Simulation summary

Formula, System, Theory, Remark, Bader charge on As at the site of attack [e], q_Bader(leaving Se) [e], AIM charge on the fluorine atom from the reactant molecule [e], net atomic charge of the transferred H from Bader analysis [e]
non-crystalline As2Se3, "reaction As-Se + HF → As-F + H-Se of one molecule with one As-Se bond, transition state for one 2.49 Å As–Se bond chosen for a low TS energy, attacked As bonded to 3 Se, leaving Se bonded to 2 As with a bond angle of 90°", r2SCAN+rVV10, a learned potential made the glass, 0.85, -0.36, -0.72, 0.31